Simulation summary

Formula  System  Functional  La–H distance (center to ligand) [Å]  Smallest lanthanum–nitrogen internuclear separation (central atom to ligand) [Å]  max. central atom-ligand distance d(La-N) [Å]  Minimum bond angle θ(H–La–N) [degrees]  max. bond angle H-La-N [degrees]  N–La–N angle [degrees]
gaseous LaH(NMe2)2⁺  doublet, cation of: bis(dimethylamido)hydridolanthanum  ωB97X-D3(BJ)  2.094  2.194  2.516  103  113  86